Calculated properties

formula & symmetry & system & theory & remark & result \\
\hline
β-Ga2O3 & C2/m & Zn on Ga's site next to interstitial Li, charge +1, spin 1/2, on the Ga site with 4 O at a mean 1.84 Å, about C1 symmetry, nucleus: Ga with 4 O at 1.81 to 1.90 Å, 1.9 Å from the atom with the most spin & PBEsol on HSE06 geometries & - & quadrupole coupling eQVzz/h of ⁶⁹Ga 25.2 MHz; net spin on the atom (in its Voronoi cell) -0.002 electrons \\
4H-SiC(0001) that is otherwise covered with H & - & reaction H(g) + NH2* → NH* + H2(g) (abstraction by a radical) at a surface Si atom, H on an adjacent Si, 0.98 nm² surface cell & r2SCAN+rVV10 & - & Bader charge of the reacting N atom at the transition state -1.30 e \\
Int2 of Si-Si bond breaking in Si(SiH$_3$)(OH)$_2$-SiH$_3$ by F⁻ in aqueous solution (cluster model of silicon) & - & 4 further explicit waters, etchant at 1 mol/L, associative path; at this point: with the bond broken and a new group on the center & B3LYP-D4/C-PCM & - & Si-Si distance (bond to the leaving group) 4.190 Å; Si-F distance (new bond) 1.630 Å; angle between the new bond and the bond to the leaving group 115 degrees \\
gaseous InCl3(PH3) & - & name: trichloro(phosphine)indium & binary-encounter-Bethe (BEB) theory on G0W0 levels//ωB97X-D3(BJ) & not checked against measurements & total electron-impact ionization cross section at 100 eV 18.2 Å²; total electron-impact ionization cross section at 200 eV 14.2 Å²; total electron-impact ionization cross section at 500 eV 8.31 Å²; total electron-impact ionization cross section at 1000 eV 5.04 Å² \\
reaction of H$_3$PO$_4$ with the zirconium silicate model compound ZrF$_3$-OSi(OH)$_3$ to break the Zr–O bond under aqueous conditions & - & plus 3 explicit H2O, etchant conc. 1 M, route beginning with attachment of the incoming group to the metal & ωB97M-V/SMD//B3LYP-D4 & this method missed its lab check; the change with temperature is unreliable; the metal has fewer neighbors than in many solids, so may react far more easily than its film; the metal may hold too few waters; ωB97M-V's barriers on metals are below measured ones; forms with a further bridge, which can be much lower, were left out & Gibbs energy barrier at 80 °C (largest rise from the reactants or any minimum reached first) 26.6 kJ/mol; log10 of the Eyring rate per bond in s⁻¹ (80 °C, 1 mol/L of etchant) 8.9; Gibbs energy barrier at 160 °C (largest rise from the reactants or any minimum reached first) 27.5 kJ/mol; log10 of the Eyring rate per bond in s⁻¹ (160 °C, 1 mol/L of etchant) 9.6 \\
amorphous SiO$_2$ surface with 4.1 OH nm⁻² & - & etch step (*O)SiF3 + HCl(g) + H2O(g) → *OH + H2O(g) + SiClF3(g) (HCl breaking the last Si-O back bond, with H2O as the proton's relay; once the site has reacted with 2 HF), bonded neighbors of one Si in the initial state: F (1.56 Å), F (1.57 Å), F (1.57 Å), O (1.60 Å), lateral cell area 1.45 nm² & RPBE//r2SCAN+rVV10 & r2SCAN+rVV10 missed its lab check on barriers; one patch of a glass that a learned potential made; one site of one small amorphous model; the surface is metastable, as it has a lower form & activation barrier (from the adsorbed state) 1.01 eV; transition-state energy (relative to the separated reactants) 0.92 eV; reverse barrier (from the adsorbed products) 0.78 eV; overall barrier (largest rise from any state to a later one, desorption included) 1.01 eV \\
amorphous InGaZnO_x (In/Ga/Zn molar ratio 2/1/2) & - & O atom (bonded to 1 In and 3 Zn; 3.83 Å from the defect) at an O vacancy (charge +2; the missing O was bonded to 2 In, 1 Ga and 1 Zn; nearest metals Zn at 2.0 Å, Ga at 2.5 Å, In at 2.6 Å, In at 2.7 Å and Ga at 2.8 Å) & LAK on r2SCAN geometries & such values missed their lab check; a learned potential made the glass & quadrupole coupling C_Q of ¹⁷O 1.67 MHz \\
a-InGaO (In:Ga = 1:2) & - & O atom (bonded to 2 In and 2 Ga; to 1 In and 2 Ga without the defect; 2.43 Å from the defect) at an O vacancy holding one H (charge +1; as H on metal; the missing O was bonded to 3 Ga; nearest metals Ga at 1.7 Å, Ga at 1.9 Å, Ga at 2.2 Å, In at 3.2 Å and Ga at 3.7 Å) & HSE06 on r2SCAN geometries & such values missed their lab check; a learned potential made the glass; includes a lasting rearrangement of the glass & quadrupole coupling C_Q of ¹⁷O -2.62 MHz \\
third transition state in the aqueous cleavage of the Si-N bond of Si(NH2)2(OH)-N(SiH3)2 (a cluster model of silicon nitride) by two HF & - & 3 further explicit waters, etchant at 1 mol/L, its parts already together, associative path; at this point: Si-F forms & ωB97M-V/SMD//B3LYP-D4 & - & Si-N Wiberg bond order (bond to the leaving group) 0.69; intrinsic atomic orbital charge on the central Si 1.83 e; intrinsic atomic orbital charge on the leaving N -1.34 e; Si-F Wiberg bond order (forming bond) 0.10 \\
Ag₁ on bare wurtzite ZnO(10-10) & - & - & r2SCAN+rVV10 & this method missed its lab check on metal adatoms & adsorption energy from the free atom (negative if bound) -1.362 eV \\
amorphous Ta$_2$O$_5$ surface at a coverage of 4.7 OH per nm² & - & C atom (in C6H18N3Zr; bonded to 3 H and N; one of 6 alike) of the adsorbed product of the step O-H* + Zr(NMe2)4 → O-Zr(NMe2)3* + HNMe2, 0.79 nm⁻² coverage & r2SCAN+rVV10 & one small patch, and a learned potential made the glass; the surface is metastable, as it has a lower form; the product may have lower forms & bond length C-H 1.10 Å; bond length C-N 1.45 Å; height above the adsorbate-free surface's top heavy atom 0.3 Å \\
a-InZnO (In:Zn = 1:5) & - & Zn atom (with a share of the trapped electrons; neighbours O at 1.91 and 2.03 Å; nearest metal Zn at 2.34 Å; 2.6 Å from the defect) at interstitial H (charge -1; as a hydroxyl; nearest metals Zn at 2.3 Å, Zn at 2.3 Å, Zn at 2.6 Å, In at 2.6 Å and In at 2.6 Å) & r2SCAN meta-GGA & a learned potential made the glass; metals trap two of the electrons, and in HSE06 such forms are almost never as stable as charge +1 & gain of s electrons in the atom's sphere (relative to the same atom without the defect) 0.15 \\
surface reaction CH$_3$C(CH)(O)O_ads → CH$_3$C(C)(O)O_ads + H_ads on single-crystal Ir(100) & - & - & rev-vdW-DF2 & - & C-H distance in the transition state (breaking bond) 1.46 Å; magnitude of the transition state's imaginary frequency (rigid slab) 743 cm-1; net Bader charge on the adsorbate in the transition state -0.93 e; zero-point correction to the forward barrier -0.14 eV \\
amorphous In-Ga-Zn oxide (In:Ga:Zn = 2:1:1) & - & O atom (bonded to 3 In and 1 Ga; 3.28 Å from the defect) at an O vacancy holding two H (charge +2; as one H on metal and a hydroxyl; the missing O was bonded to 1 In, 2 Ga and 1 Zn; nearest metals Ga at 1.7 Å, Zn at 2.0 Å, In at 2.2 Å, Ga at 2.9 Å and In at 3.8 Å) & r2SCAN meta-GGA & such values missed their lab check; a learned potential made the glass & quadrupole coupling C_Q of ¹⁷O -3.60 MHz; field-gradient asymmetry η 0.83 \\
cubic diindium trioxide & - & pair made of a N-for-O substitution and a Sn-for-In substitution, charge +1, spin 1/2, on the In site with 6 O at a mean 2.18 Å, about C1 symmetry, nucleus: In with 5 O at 2.09 to 2.24 Å and 1 N at 2.51 Å, 2.51 Å from the atom with the most spin & HSE06 hybrid DFT & - & quadrupole coupling eQVzz/h of ¹¹⁵In -156 MHz; field-gradient asymmetry η 0.38; net spin on the atom (in its Voronoi cell) 0.013 electrons; net s spin on the atom (in its PAW sphere) -0.007 electrons; net p spin on the atom (in its PAW sphere) 0.001 electrons; net d spin on the atom (in its PAW sphere) 0.013 electrons \\
amorphous InGaZnO4 of low density (4.75 g/cm³) & - & O atom (of a hydroxyl; neighbours Zn at 1.91 Å (which has 3 O), Ga at 1.95 Å (4 O); H at 0.972 Å; 0.97 Å from the defect) at interstitial H (charge +1; as a hydroxyl; nearest metals Zn at 2.4 Å, Ga at 2.5 Å, Zn at 2.7 Å, Zn at 3.3 Å and Zn at 3.3 Å), 1 eV broadening, energy scale calibrated to ZnO's measured peak & LAK with a full core hole on r2SCAN geometries & such values missed their lab check; a learned potential made the glass; includes a lasting rearrangement of the glass & onset of the O K-edge absorption (where the cross-section reaches 0.25 Mb) 533.58 eV; centroid of the O K-edge absorption (over 528 to 548 eV) 539.24 eV; peak energy of the O K-edge absorption (1st of 2 peaks) 536.5 eV; peak energy of the O K-edge absorption (2nd of 2 peaks) 544.6 eV \\
the sublimation 1/2 Zn2(C7H21N2SSi2)2(Me)2(s) → ZnC8H24N2SSi2(g) (C7H21N2SSi2 has SMILES C[S+]([N-][Si](C)(C)C)[N-][Si](C)(C)C) & - & molecular crystal, space group P21/c, 4 formula units per primitive cell & r2SCAN-D4//rev-vdW-DF2 & the same calculation in rev-vdW-DF2 missed its lab check on differences between like compounds & static sublimation energy (no vibrations) 112.4 kJ/mol; sublimation enthalpy at 298 K (estimated as the static energy minus 2RT) 107.5 kJ/mol \\
step in which adsorbed RhCl(CO)$_2$ and adsorbed O react to give adsorbed RhCl(CO) and adsorbed CO$_2$ on Rh(100) & - & - & RPBE//rev-vdW-DF2 & this method puts whole depositions too far uphill & reaction energy (each species adsorbed separately) 0.35 eV \\
chlorinated rutile TiO$_2$(110) (2.6 terminal Cl/nm², 2.6 bridging Cl/nm²) & - & etch step *TiCl2 + *O + HF(g) + H2O(g) → *TiCl2-F + *O-H + H2O(g), where F is shared with Ti (HF splitting its H-F bond over TiCl2 and O, with H2O as the proton's relay), site with one Ti having initial d(Ti–O) = 1.83, 1.84, 1.96, 2.01 Å and d(Ti–Cl) = 2.47, 2.50 Å, cell area 1.15 nm² & HSE06-D3(BJ)//r2SCAN+rVV10 & not checked against measurements; includes the strain of a crowded layer; other bonds change too; sensitive to the slab's thickness; the product isn't quite the equation's & reaction energy (from the separated reactants to the separated products) -0.44 eV; reaction energy (from the separated reactants to the adsorbed products, before desorption) -1.27 eV; desorption energy of the gaseous product 0.82 eV \\
A-lanthanum sesquioxide & - & pair made of an Al-for-La substitution and the O vacancy, q = +2, O sites with O–La = 2.73 Å (×6) and O–La = 2.37–2.45 Å (×4), respectively & r2SCAN meta-GGA & such values missed their lab check, which had only other elements & initial-state La 3d binding-energy shift from the perfect crystal (one atom 4.8 Å from the defect's centre) 0.21 eV; initial-state La 3d binding-energy shift from the perfect crystal (one atom 5.2 Å from the defect's centre) 0.35 eV; initial-state La 3d binding-energy shift from the perfect crystal (one atom 5.4 Å from the defect's centre) 0.44 eV; initial-state La 3d binding-energy shift from the perfect crystal (one atom 5.6 Å from the defect's centre) 0.38 eV \\
hydroxylated m-HfO$_2$(-111) with 2.3 terminal OH, 2.3 bridging OH and 2.3 H$_2$O per nm² & - & reaction O-H* + BCl3 → O-BCl2* + HCl (first ligand exchange), 1.31 nm² supercell & HSE06-D3(BJ)//r2SCAN+rVV10 & r2SCAN+rVV10 missed its lab check on barriers; a lower path may exist; other bonds change too & activation barrier (from the adsorbed state) 1.24 eV; transition-state energy (relative to the separated reactants) -1.09 eV \\
CH$_3$Br on (010)-oriented ScSi with a mixed Sc/Si terminating layer (crystal axes chosen so that c < a < b) & - & - & optB88-vdW//rev-vdW-DF2 & the same calculation in rev-vdW-DF2 missed its lab check on binding energies & harmonic free energy of adsorption at 10 Pa (200 °C) 0.31 eV; harmonic free energy of adsorption at 10 Pa (300 °C) 0.52 eV; harmonic free energy of adsorption at 10 Pa (400 °C) 0.74 eV \\
nickel disilicide & Fm-3m, #225 & pair made of N in an interstitial position and the Si vacancy, in a hole beside the vacant site & RPBE + defect scattering theory & not checked against measurements; the real crystal may never be dilute in its defects & residual resistivity in the dilute limit 31.5 μΩ cm per at.% \\
reaction Cu(hfac)2(g) + H2(g) → Cu(s) + 2 Hhfac(g) & - & Hhfac: hexafluoroacetylacetone (enol), hfac: hexafluoroacetylacetonate & optB88-vdW//rev-vdW-DF2 & this method missed its lab check, putting depositions too far uphill & electronic reaction energy -0.86 eV; reaction free energy with each gas at 1 bar (200 °C) -0.99 eV; reaction free energy with each gas at 1 bar (300 °C) -1.04 eV; reaction free energy with each gas at 1 bar (400 °C) -1.09 eV \\
diantimony tritelluride & - & PKA on the Te sublattice, tetradymite, CN = 3 (Sb), 140-atom cell, T = 0 K, r2SCAN+rVV10 cell parameters, knock-on direction ≈3° off [11-20] and 42° off the line to a bonded neighbour, straight path missing the Te atom 4.3 Å ahead by 0.2 Å, E$_{PKA}$ = 13.1 eV, single trajectory & r2SCAN molecular dynamics & - & number of vacant Sb sites left 0.00; number of vacant Te sites left 1; number of atoms left out of place (interstitial, shifted or on another element's site) 2; number of atoms that took a like atom's site 1; final distance of the struck atom from its site 4.0 Å \\
indium monophosphide & - & pair made of a Cd-for-In substitution and antisite P on the In sublattice, charge +1, Cs symmetry, local vibrational mode: the 9th highest of 9 found about its light atoms, in a phonon gap & r2SCAN meta-GGA & further local modes may be missing & share of the mode's kinetic energy (on a nearby Cd) 0.03 \\
amorphous InGaZnO_x (In/Ga/Zn molar ratio 1/2/1) & - & In atom (bonded to 5 O; 3.31 Å from the defect) at interstitial H (charge +1; as a hydroxyl; nearest metals Ga at 2.4 Å, Ga at 2.8 Å, Ga at 2.8 Å, Zn at 2.8 Å and Ga at 2.9 Å) & LAK on r2SCAN geometries & such values missed their lab check, which had only other elements; a learned potential made the glass; includes a lasting rearrangement of the glass & quadrupole coupling C_Q of ¹¹⁵In -106 MHz \\
Al$_3$Ru$_2$ & I4/mmm, #139 & vacancy-mediated Os diffusion, substitutional on the Al site, paired with an Al vacancy, chemical potentials limited by the elemental phases or spontaneous vacancy formation, competing compounds neglected & optB86b-vdW on r2SCAN geometries & the same calculation in r2SCAN missed its lab check; an upper bound; diffusion in real samples may be far faster & activation energy of diffusion with equilibrium vacancies (Ru-rich) 2.22 eV; activation energy of diffusion with equilibrium vacancies (Al-rich) 3.34 eV \\
monoclinic zirconium(IV) oxide & - & pair made of a La-for-Zr substitution and F in an interstitial position, charge state -2 & r2SCAN meta-GGA & - & Bader charge of O (one atom 2.0 Å from the defect's centre) -1.28 e; Bader charge of O (one atom 2.1 Å from the defect's centre) -1.28 e; Bader charge of O (one atom 2.7 Å from the defect's centre, the lower in value of 2 sorts there) -1.36 e; Bader charge of O (one atom 2.7 Å from the defect's centre, the higher in value of 2 sorts there) -1.29 e; Bader charge of Zr (one atom 2.8 Å from the defect's centre) 2.65 e; Bader charge of O (one atom 2.9 Å from the defect's centre) -1.30 e \\
wurtzite AlN co-doped with Si on 2.08% of cation sites and C on 2.08% of anion sites & - & stress-free, Al$_{47}$SiCN$_{47}$ SQS supercell, one configuration & HSE06 on r2SCAN+rVV10 geometries & this method missed its lab check & computed band gap (counting any defect levels) 5.11 eV \\
rutile SnO2 & P42/mnm & C on O's site, charge +3, spin 1/2, about C1 symmetry, nucleus: O with 3 Sn at 2.04 to 2.06 Å, 2.67 Å from the atom with the most spin & PBEsol on HSE06 geometries & this charge is never the stable one; a lower, rearranged state exists & isotropic ¹⁷O hyperfine coupling a -20.8 MHz; axial ¹⁷O hyperfine coupling b (A∥ = a + 2b) -8.86 MHz; quadrupole coupling eQVzz/h of ¹⁷O 6.43 MHz; net spin on the atom (in its Voronoi cell) 0.057 electrons \\
AlGaSb$_2$ & P-4m2, #115 & Sc-for-Ga substitution, chemically ordered alloy, elemental reservoirs (Δμ$_i$ = 0 for all species) & r2SCAN+rVV10 with HSE06 band edges & not checked against measurements & formation energy with Fermi level in mid gap -0.32 eV; most stable charge with Fermi level in mid gap 0.00 e \\